| Crystal | Space group | Case | Method | Remark | Result |
|---|---|---|---|---|---|
| unpassivated Cu<sub>2</sub>O(111) surface | - | ligand transfer O* + NbF5 → O-NbF4* + F*, which hands F to a top Cu atom (originally bonded to 1 O), surface unit cell of 1.24 nm² | RPBE//r²SCAN+rVV10 | not checked against measurements; a ligand has nearly transferred in the adsorbed state; a surface atom is also pulled from its site; an electron probably moves on adsorption; its electronic state is in doubt; other bonds change too; the surface has already gained unpaired spins | E<sub>ads</sub> of the reactant prior to reaction (more negative = stronger binding) -0.60 eV |
| TiO<sub>2</sub> (rutile) | - | (101) film strained by 25% of its lattice mismatch with MoO<sub>2</sub>, P1 phase | r²SCAN+rVV10 | not checked against measurements; its symmetry isn't settled | relative contribution of O orbitals to the VB edge 0.96; Ti weight at the conduction band minimum (CBM) 0.96 |
| first transition state in the aqueous cleavage of the Si-O bond of Si(CH3)3-OSiH3 (a cluster model of a low-k organosilicate) by acetic acid | - | 3 further explicit waters, etchant at 1 mol/L, associative path; at this point: Si-O forms | B3LYP-D4/C-PCM | - | Si–O distance to the leaving group 1.835 Å; magnitude of the imaginary vibrational frequency 51 cm-1; incipient Si–O bond length 2.183 Å; angle between the forming bond and the leaving-group bond 173 deg |
| hydrogenated amorphous silicon carbonitride (SiCN:H) with 39% H (modelled as Si36N22C28H54) | - | reaction Si-N + HBr → Si-Br + H-N of one molecule with one Si-N bond, at one 1.77 Å bond picked as typical, with the attacked Si bonded to 1 N and 3 C, and the leaving N to 3 Si at angles of 113° and 119° to the bond | r²SCAN+rVV10 | not checked against measurements; the glass is a bond-switching model; the molecule is no longer intact at the start | initial-state energy (molecule next to the bond) referenced to the free gas and the bare glass -0.50 eV |
| C | Fd-3m | Br on C's site, charge +1 | r2SCAN | - | Br–C distance to the 3 nearest C neighbors 1.85 Å; Br–C bond-stretching force constant (3 nearest C neighbours) 11.1 eV/Å²; 4th shortest Br–C interatomic distance 1.96 Å; bond-stretching force constant k between Br and its 4th closest C atom 5.9 eV/Å² |
| the reaction HCO* → CO* + H* on Co/Si-terminated CoSi2(110) | - | - | harmonic transition-state theory on r²SCAN+rVV10//rev-vdW-DF2 | the same calculation in rev-vdW-DF2 missed its lab check on barriers; the saddle is mainly another motion than the bond's breaking | 200 °C forward rate constant, log10(k/s⁻¹) 6.0; 300 °C forward rate constant, log10(k/s⁻¹) 7.3; 400 °C forward rate constant, log10(k/s⁻¹) 8.3; common logarithm of the rate constant of the back reaction in s⁻¹ per site, at 300 °C and unit coverages 0.5 |
| the aqueous equilibrium [Bi(H2O)8]³⁺ + NH2OH ⇌ [Bi(NH2OH)(H2O)7]³⁺ + H2O | - | ligand, in any protonation state: hydroxylamine | ωB97M-V/C-PCM//B3LYP-D4 with no outer waters | the same calculation in ωB97M-V/SMD missed its lab check | log10 of the complex formation constant at 25 °C 4.5 |
| oxidation of the Si–C bond in SiF<sub>3</sub>-CH<sub>3</sub> (a cluster model of a low-k organosilicate dielectric) by aqueous H<sub>2</sub>O<sub>2</sub> | - | 3 more waters included explicitly, 1 mol dm⁻³ etchant, oxidation proceeds stepwise | LC-ωPBE-D3(BJ)/SMD//B3LYP-D4 | this method missed its lab check; the change with temperature is unreliable | log10 of the reaction rate per bond in 1/s from the Eyring equation at 80 °C with 1 M etchant -12.7 |
| a free-standing (110) film of 3 cation layers cut from polar orthorhombic (Pca21) HfO2 | - | polar axis c, bare | r²SCAN+rVV10 | this method missed its lab check; it may have no barrier to the lower form; only metastable | cation layer 1–2 spacing change vs. bulk (layer 1 at surface, avg. of both sides) -7.0 % |
| MgCu<sub>2</sub> Laves phase | - | J ⟂ [10-1] within the (111) surface plane, single crystal, Fuchs-Sondheimer-type diffuse surfaces with p = 0 | r²SCAN + a Boltzmann size-effect model | not checked against measurements; its bulk resistivity comes from a calculation that missed its lab check | resistivity of a 5 nm wide square wire at 295 K 21.7 μΩ-cm; resistivity of a 10 nm wide square wire at 295 K 13.0 μΩ-cm; resistivity of a 20 nm wide square wire at 295 K 8.60 μΩ-cm |
| amorphous indium zinc oxide with an atomic In:Zn ratio of 2:1 | - | Zn atom (bonded to 4 O; 3.90 Å from the defect) at interstitial H (charge +1; as a hydroxyl; nearest metals In at 2.6 Å, In at 2.6 Å, Zn at 2.7 Å, Zn at 2.8 Å and Zn at 3.0 Å) | r2SCAN | not checked against measurements; a learned potential made the glass; includes a lasting rearrangement of the glass; without the cell's charged background, about 0.2 eV higher per unit of positive charge; with the core hole its sign may differ | initial-state Zn 1s core-level shift (CLS) from the mean Zn binding energy in the defect-free film 0.14 eV; change in the atom's initial-state Zn 1s binding energy on introducing the defect 0.07 eV |
| surface reaction cyclo[CH(O)CHCHCHCHCH](ads) → cyclo[CCH(O)CHCHCHCH](ads) + H(ads) on Mo(111) | - | - | rev-vdW-DF2 | this method missed its lab check | activation barrier relative to the adsorbed reactant 0.69 eV |
| an O vacancy near the interface of amorphous HfO2 on amorphous InGaZnO4 | - | 0.9 Å into the amorphous InGaZnO4 from interface 2, at a site bonded to 2 Ga + 1 Hf | HSE06 | one site in one model | net spin moment, q = +2 0.00 Bohr magnetons; smallest Ga-Hf spacing across the vacancy for defect charge +2 3.81 Å |
| amorphous InGaZnO<sub>4</sub> | - | O atom (neighbours Ga at 1.86 Å (which has 4 O), Zn at 1.97 Å (3 O), In at 2.06 Å (5 O); 2.23 Å from the defect) at an O vacancy (charge 0; the missing O was bonded to 2 Ga and 1 Zn; nearest metals In at 2.1 Å, Zn at 2.1 Å, Ga at 2.2 Å, Ga at 2.9 Å and In at 3.2 Å) | r2SCAN | not checked against measurements; a learned potential made the glass; with the core hole its sign may differ | initial-state O 1s core-level shift (CLS) from the mean O binding energy in the defect-free film 0.09 eV; change in the atom's initial-state O 1s binding energy on introducing the defect 0.75 eV |
| wurtzite GaN | P63mc | B on Ga's site next to interstitial N, charge +2, spin 1/2, about Cs symmetry, nucleus: Ga with 4 N at 1.93 to 1.95 Å, 4.98 Å from the atom with the most spin | PBEsol on HSE06 geometries | - | C<sub>Q</sub>(⁶⁹Ga) -4.54 MHz; Voronoi spin population of the atom 0.001 electrons |
| the aqueous cleavage of the Ti-N bond of Ti(NH2)3-NHTi(NH2)3 (a cluster model of a nitrogen-rich nitride of Ti) by HF2⁻ | - | 3 further explicit waters, etchant at 1 mol/L, a path on which the metal first binds the new group | LC-ωPBE-D3(BJ)/SMD//B3LYP-D4 | this method missed its lab check; the change with temperature is unreliable; the metal has fewer neighbors than in many solids, so may react far more easily than its film; the metal may hold too few waters; ωB97M-V's barriers on metals are below measured ones; forms with a further bridge, which can be much lower, were left out | log10 of the reaction rate per bond in 1/s from the Eyring equation at 80 °C with 1 M etchant 4.9 |
| formation of the RhF<sub>2</sub>⁺/O⁻ ion pair in electron collisions with free RhOF<sub>2</sub> molecules | - | - | PBE0-D3(BJ)//ωB97X-D3(BJ) | not checked against measurements | 0 K thermochemical threshold energy 12.34 eV |
| clean (0001) surface of ruthenium | - | reaction C5HF6O2* + H2O → Hhfac + OH* at a full inhibitor layer of hexafluoroacetylacetone (enol) (bound by Hhfac → C5HO2F6* + ½ H2; 2.5 per nm²), 1.57 nm² surface unit cell | optB88-vdW//r²SCAN+rVV10 | r2SCAN+rVV10 missed its lab check on layers' densities and losses | saddle-point energy relative to the isolated reactants -0.02 eV; final-state energy with products adsorbed, relative to reactants at infinite separation -0.02 eV; overall reaction energy, separated reactants to separated products 1.14 eV; desorption energy of the gaseous by-product 1.16 eV |
| amorphous indium zinc oxide with an atomic In:Zn ratio of 1:1 | - | O atom (bonded to 2 In and 2 Zn; 3.19 Å from the defect) at interstitial H (charge -1; as a hydroxyl; nearest metals Zn at 2.5 Å, Zn at 2.5 Å, Zn at 2.6 Å, In at 2.6 Å and In at 2.6 Å) | r2SCAN | not checked against measurements; a learned potential made the glass; metals trap two of the electrons, and in HSE06 such forms are almost never as stable as charge +1; without the cell's charged background, about 0.2 eV higher per unit of positive charge; with the core hole its sign may differ | initial-state O 1s core-level shift (CLS) from the mean O binding energy in the defect-free film -0.04 eV; change in the atom's initial-state O 1s binding energy on introducing the defect -0.28 eV |
| Nb | #229 | free-standing [111] NW (diameter 0.75 nm), 7 atoms per unit cell | PBEsol on rescaled r²SCAN geometries | this method missed its lab check on elements' work functions | WF 3.79 eV |
| a 2-atom Bi cluster on bare θ-TaN(0001), ending in Ta | - | lowest form found, unreacted with the surface | RPBE | the same calculation in r2SCAN+rVV10 missed its lab check | E<sub>b</sub> = [n E<sub>adatom</sub>/slab − E<sub>cluster</sub>/slab − (n − 1) E<sub>slab</sub>]/n -0.19 eV; adatom detachment energy (one atom, final state an isolated adatom) -0.39 eV; average energy per atom needed to remove all atoms of the cluster from the surface to vacuum as free atoms 3.86 eV |
| splitting of a free ZrCl(NH<sub>2</sub>)<sub>2</sub> molecule into neutral Zr(NH<sub>2</sub>)<sub>2</sub> and Cl fragments | - | - | CCSD(T)//ωB97X-D3(BJ) | not checked against measurements; a ground state's spin is unsure | bond strength (BDE, 0 K) 5.47 eV |
| free-standing (001) slab of polar orthorhombic (Pca21) Hf<sub>0.5</sub>Zr<sub>0.5</sub>O<sub>2</sub> with 2 cation layers | - | polar axis c, Hf and Zr in alternate planes, 1×2 cell, with 1 × (O²⁻ added on the positive face and O²⁻ taken off on the negative face) per 53 Å² cell, faces named by its polarization as cut | r²SCAN+rVV10 | not checked against measurements; the film left that phase as it relaxed, and what it became depends on the search | surface excess energy per unit area relative to the parent crystal, averaged over both sides 1.463 J m-2; energy above the bulk monoclinic (P21/c) polymorph 1246.4 meV per cation; vacuum level difference between the polar faces (positive minus negative) 0.00 eV |
| atomic F adsorbed on amorphous SiO2 with 4.1 Si-CH3 per nm² | - | coverage 0.69 per nm², reacted: on 1 Si, CH3 came loose from the slab, and in the surface 1 Si-C bond opened | r²SCAN+rVV10 | not checked against measurements; one small patch, and a learned potential made the glass; other products may be lower | reaction energy for chemisorption from the gas, with reaction at the surface (negative = exothermic) -3.26 eV |
| bare TiN film surface, (100) orientation | - | reaction Hf(NEtMe)4 → Hf(NEtMe)3* + NEtMe* (dissociative adsorption), surface cell area 1.16 nm² | r²SCAN+rVV10 | this method missed its lab check on barriers; crowded by its periodic images; its electronic state is in doubt | barrier height referenced to the adsorbed state 1.04 eV; max(E<sub>j</sub> − E<sub>i</sub>) over all states i and later states j of the reaction path 1.04 eV |
| pristine tungsten (100) surface | - | one impact of a neutral 25 eV He atom, incident along the normal, on a line that passes 0.35 Å from W 1.5 Å below the top and 1.87 Å from W 3.1 Å below the top, slab at 0 K, depths below the host's highest atom, negative above it | r²SCAN molecular dynamics | one trajectory, not a mean | total kinetic energy of the slab atoms after 11.1 fs 0.38 eV; total kinetic energy of the slab atoms after 13.3 fs 1.41 eV; total kinetic energy of the slab atoms after 18.5 fs 2.46 eV; total kinetic energy of the slab atoms after 22.6 fs 2.45 eV; total kinetic energy of the slab atoms after 26.5 fs 2.30 eV; total kinetic energy of the slab atoms after 30.5 fs 2.08 eV |
| dissociative electron capture by gaseous InHI<sub>2</sub> to give InI<sub>2</sub>⁻ and atomic hydrogen | - | - | r²SCAN-D4//ωB97X-D3(BJ) | not checked against measurements | 0 K thermochemical threshold energy -0.61 eV |
| the gas-phase ion-pair formation e⁻ + GaCpMe → GaMe⁺ + Cp⁻ + e⁻ | - | - | B2GP-PLYP-D3(BJ)//ωB97X-D3(BJ) | not checked against measurements | 0 K thermochemical threshold energy 7.25 eV |
| sinoite (Si<sub>2</sub>N<sub>2</sub>O) | - | Fe<sub>Si</sub> center, ground-state configuration in each charge state | DD-r²SCAN | not checked against measurements | Ω<sub>rel</sub> for q = -1 with E<sub>F</sub> at the valence-band maximum 11.5 Å³; relaxation volume for q = -1, E<sub>F</sub> at the CBM 1.4 Å³ |
| SiH<sub>3</sub>(NiPr<sub>2</sub>) on beta-Si<sub>3</sub>N<sub>4</sub> (0001) having 6.0 OH/nm² plus 6.0 NH/nm² | - | not dissociated, surface concentration 0.67E14 cm-2 | HSE06-D3//r²SCAN+rVV10 | not checked against measurements; the surface is metastable, as it has a lower form | E<sub>ads</sub> (negative for stable adsorption) -0.81 eV |
| Ta in place of one Al atom in the top plane of the Al/Sc-terminated Al3Sc(111) surface | - | - | rev-vdW-DF2 | - | perpendicular height of tantalum measured from the outermost atoms of the clean surface -0.16 Å; Ta displacement from the ideal lattice site 0.18 Å; shortest Ta–Al distance 2.85 Å; shortest Ta–Sc distance 2.89 Å; net Bader charge of Ta -0.58 e; largest shift in a host atom's position 0.07 Å |
| trimethyl(pyrrolidino)silane adsorbed on hydroxylated α-Al2O3(0001), with 15.3 bridging OH per nm² | - | not dissociated, surface concentration 0.73E14 cm-2 | r²SCAN+rVV10 | - | minimum H-bond length, surface O-H···N (H···acceptor distance) 2.07 Å; largest change in Si-N bond length on adsorption 0.026 Å; largest change in C-N bond length on adsorption 0.020 Å |